First-principles data

Compound	Space group	Method	Result
monoclinic GaAgSr2N	P2_1/m, no. 11	DFT (r2SCAN)	dip position in the reflection spectrum 490 nm; reflectance at the dip 29 %
orthorhombic Ir3Rh3Hf2	Pmmm, no. 47	DFT (r2SCAN)	average partial charge on hafnium by Bader partitioning 1.85 e; average partial charge on rhodium by Bader partitioning -0.46 e; average partial charge on iridium by Bader partitioning -0.77 e